DFT results

Within r2SCAN+U, a neutral O vacancy in Ba2YMoO6 [P-1] (site 2i at 0.24 0.72 1.0, O-rich) is found to have a formation energy of 4.8 eV.
Within DFT-r2SCAN, a neutral Ni vacancy in ZrNiCu [Cmcm] (Ni-rich) is found to have a formation energy of 1.8 eV.
A neutral copper monovacancy in chalcopyrite CuBSe2 (at the Cu-rich extreme) was studied in DFT-r2SCAN, where its formation energy equals -0.1 eV.
A neutral aluminum monovacancy in Sr13Al6Si8O [C2/m] (under Al-rich conditions, 4i site with fractional coordinates 0.07, 0, 0.31) was studied in DFT-r2SCAN (remark: ends as Si on Al's site beside a vacancy of Si), where its formation energy equals 1.1 eV.
A neutral iron monovacancy in YFe4P12 [Im-3] (at the Fe-rich extreme) was studied in DFT-r2SCAN, where its formation energy equals 3.3 eV.
Within DFT-r2SCAN, a neutral indium monovacancy in Zr6CoIn2 [P-62m] (at the In-rich extreme) is found to have a formation energy of 3.0 eV.
Within DFT-r2SCAN, a neutral silicon monovacancy in BaRh2Si2 [P21/c] (Wyckoff 4e, x = 0.44, y = 0.65, z = 0.68, silicon-rich growth conditions) is found to have a formation energy of 3.1 eV.
A neutral gallium monovacancy in Ga2Te5 [I4/m] (at the Ga-rich extreme) was studied in r2SCAN+rVV10, where its formation energy equals 2.9 eV.
Within DFT-r2SCAN, a neutral tungsten monovacancy in δ-WN [P-6m2] (at the W-rich extreme) is found to have a formation energy of -3.1 eV.
Within r2SCAN+U, a neutral strontium monovacancy in tetragonal SrCrO3 [P4/mmm] (at the Sr-rich extreme) (remark: Another defect let the crystal relax to a form that is 9 meV per atom lower, so the crystal may be unstable, though in a metal so small a gain may come from the sampling of k-points) is found to have a formation energy of 8.3 eV.
Within DFT-r2SCAN, a neutral gallium monovacancy in Sr4Ga2O7 [P21/c] (Wyckoff 4e, x = 0.07, y = 0.57, z = 0.71, gallium-rich growth conditions) is found to have a formation energy of 7.0 eV.
A neutral sulfur monovacancy in Cu5Si2S7 [Cc] (Wyckoff 4a, (x, y, z) = (0.04, 0.33, 0.8), S-rich chemical potentials) was studied in DFT-r2SCAN, where its formation energy equals 2.4 eV.
Within DFT-r2SCAN, a neutral S vacancy in BaPd2S4 [P21/m] (site 2e at 0.8 0.25 0.51, S-rich) is found to have a formation energy of 0.9 eV.
Within DFT-r2SCAN, a neutral zinc monovacancy in ordered Mg0.5Zn0.5O [P3m1] (at the Zn-rich extreme) is found to have a formation energy of 6.5 eV.
A neutral zinc monovacancy in ordered Cd0.75Zn0.25Se [P-43m] (at the Zn-rich extreme) was studied in r2SCAN+rVV10, where its formation energy equals 3.8 eV.
A neutral calcium monovacancy in CaNi2P2 [I4/mmm] (at the Ca-rich extreme) was studied in DFT-r2SCAN, where its formation energy equals 3.3 eV.
Within DFT-r2SCAN, a neutral germanium monovacancy in YCu2Ge2 [I4/mmm] (at the Ge-rich extreme) is found to have a formation energy of 1.8 eV.
A neutral O vacancy in MgAlON [Pca21] (O-rich) was studied in DFT-r2SCAN, where its formation energy equals 7.0 eV.
A neutral boron monovacancy in MgB9N [R-3m] (18h site at (0.11, 0.89, 0.54), B-rich conditions) was studied in DFT-r2SCAN, where its formation energy equals 4.2 eV.
A neutral zinc monovacancy in ordered ZnSe0.5S0.5 [P3m1] (1b site (1/3, 2/3, 0.48), Zn-rich conditions) was studied in DFT-r2SCAN, where its formation energy equals 3.7 eV.
Within DFT-r2SCAN, a neutral O vacancy in Pr3WO6(BO3) [P63] (site 6c at 0.2 0.73 0.66, O-rich) is found to have a formation energy of 5.1 eV.
Within DFT-r2SCAN, a neutral silver monovacancy in delafossite AgGaO2 [R-3m] (at the Ag-rich extreme) is found to have a formation energy of 1.4 eV.
A neutral oxygen monovacancy in rhombohedral perovskite BiAlO3 (at the O-rich extreme) was studied in DFT-r2SCAN, where its formation energy equals 5.2 eV.
A neutral platinum monovacancy in Pd6Pt3Sn [P21/m] (Wyckoff 2e, x = 0.95, y = 0.25, z = 0.6, platinum-rich growth conditions) was studied in DFT-r2SCAN (remark: ends as Sn on Pt's site beside a vacancy of Sn), where its formation energy equals 0.1 eV.
Within DFT-r2SCAN, a neutral oxygen monovacancy in IrMoO6 [P21/c] (Wyckoff 4e, x = 0.18, y = 0.21, z = 0.47, oxygen-rich growth conditions) is found to have a formation energy of 1.5 eV.
Within DFT-r2SCAN, a neutral germanium monovacancy in CaGeO3 wollastonite [P-1] (under Ge-rich conditions, 2i site with fractional coordinates 0.23, 0.11, 0.32) is found to have a formation energy of 8.7 eV.
Within r2SCAN+U, a neutral O vacancy in double perovskite Ba2MnWO6 [Fm-3m] (O-rich) is found to have a formation energy of 5.7 eV.
Within DFT-r2SCAN, a neutral gallium monovacancy in CaGa [Cmcm] (at the Ga-rich extreme) is found to have a formation energy of 1.6 eV.
Within DFT-r2SCAN, a neutral sulfur monovacancy in wurtz-stannite AgCd2GaS4 (Wyckoff 2a, (x, y, z) = (0, 0.82, 0.16), S-rich chemical potentials) is found to have a formation energy of 2.6 eV.
Within DFT-r2SCAN, a neutral germanium monovacancy in L12 Ni3Ge (at the Ge-rich extreme) is found to have a formation energy of 2.9 eV.
Within DFT-r2SCAN, a neutral manganese monovacancy in Lu2MnS4 [Fd-3m] (at the Mn-rich extreme) is found to have a formation energy of 4.4 eV.
A neutral titanium monovacancy in Ti5C4N [Immm] (under Ti-rich conditions, 4i site with fractional coordinates 0, 0, 0.4) was studied in DFT-r2SCAN, where its formation energy equals 7.0 eV.